Simulation summary

We ran rVV10 on ZrTeFI (P1, No. 1) and found that its hole conductivity effective mass (directional harmonic mean) is 0.723 m_e, its Voigt–Reuss–Hill shear modulus is 16.09 GPa, its Young's modulus (Voigt–Reuss–Hill average) is 42.04 GPa, its maximum zone-centre phonon frequency ω_max of the modelled cell is 352.4 cm-1, its energy difference ΔE with respect to the R3m arrangement having 40% dissimilar-atom pairs is 10.70 meV atom⁻¹ and its ν (Hill average) is 0.307. We ran AM05 on GeTiO₃ (P4mm, No. 99) (at 12 GPa) and found that its atomic volume is 11.1 Å3/atom. We ran HSE06 on LiCu₂AgZrSe₄ (P-42m, No. 111) (applied [001]–[100] shear of +3%) and found that its avg. NN distance r_NN is 2.535 Å, its shortest Ag–X distance (X in the first shell) is 2.699 Å and its distance from silver to the furthest atom in its first coordination sphere is 2.709 Å. When MgMn2Hg2Te5 (Imm2) (on the lattice of MgCd2Hg2Te5) is calculated with PBEsol+DMFT, the largest screened d-shell local moment in the paramagnetic phase is 4.835 μ_B and the maximum short-time (τ = 0) d-shell moment is 4.853 μ_B. We ran EAM (force field) on Fe₃Pd₂Ni (C2/m, No. 12) (at 9 GPa) and found that its atomic volume is 12.1 Å3/atom. When B₄BiAsSb₂ (Amm2, No. 38) is calculated with LDA, the computed min. direct gap is 0.492 eV. We ran LDA on GeSnS₂Te₂ (P-3m1, No. 164) (remark: doubtful: it includes the strain energy of another functional's geometry) and found that its formation energy is -0.10 eV atom⁻¹. We ran TASK on MgCd₂Te₃ (C2, No. 5) and found that its hole conductivity effective mass (directional harmonic mean) is 0.426 m_e. We ran HSE06 on Sb₂CrO₂S₃ (I4/mmm, No. 139) (ferromagnetic) and found that its N(E) within ~0.4 eV of E_F is 0.249 states/eV per atom, its spin polarization near the Fermi level is 24.30 % and its largest atomic spin magnetic moment is 2.892 μ_B. When Cs₂CuMnI₅Cl (Fmm2, No. 42) (parallel spins) is calculated with LDA, the atomic volume is 32.8 Å3/atom. When Zr₂V₂B₃ (C2/m, No. 12) (under biaxial strain of +2% in the (010) plane, other dimensions fixed) is calculated with PBEsol, the N(E) within ~0.2 eV of E_F is 0.700 states/eV per atom, the E_strain is 10.68 meV atom⁻¹ and the mean in-plane stress σ_∥ (positive = tensile) is 6.206 GPa. When Ti₃MoGa₂ (Cmmm, No. 65) is calculated with r2SCAN, the atomic volume is 15.6 Å3/atom. When Eu3SnSeTe3 (R3m) is calculated with MACE-MPA-0 (machine-learned potential), the formation energy is -1.39 eV atom⁻¹. When TiAlMo₁₂ (P2/m, No. 10) is calculated with r2SCAN, the cell parameter a is 6.885 Å, the b-axis lattice constant is 4.440 Å, the lattice constant c is 7.692 Å, the calculated density is 9.334 g/cm^3, the avg. NN distance r_NN is 2.671 Å and the ∠(a, c) of the conventional cell is 111.9 °. We ran EAM (force field) on FePtPdNi (Pmm2) (-3.6% biaxial strain in the (100) plane, other dimensions held) and found that its E_strain is 47.17 meV atom⁻¹ and its mean in-plane stress σ_∥ (positive = tensile) is -17.83 GPa. We ran PBEsol on Cd₂Hg₆S₅Te₃ (P3m1, No. 156) and found that its atomic volume is 28.6 Å3/atom.